DFT results

According to r²SCAN, an In atom (bonded to 6 O; 3.77 Å from the defect) at interstitial H (charge -1; as H on metal; nearest metals In at 1.7 Å, Ga at 2.6 Å, In at 2.8 Å, In at 3.0 Å and In at 3.4 Å) in amorphous In-Ga oxide (In:Ga = 2:1) (remark: not checked against measurements; a learned potential made the glass; usually not the lowest form at this charge; includes a lasting rearrangement of the glass; without the cell's charged background, about 0.2 eV higher per unit of positive charge; with the core hole its sign may differ) has an In 1s BE shift (initial state only) vs. mean In BE of the defect-free film of 0.13 eV and an initial-state indium 1s core-electron binding energy minus that of the same atom without the defect of -0.23 eV.